Simulation summary

Compound, Space group, Theory, Remark, CdZnO₂–CaZnO₂ mixing energy (Cmmm endmembers as reference) [meV per atom]
CaCdZn2O4, Amm2, r2SCAN meta-GGA, doubtful: it includes the strain energy of another functional's geometry, -1.082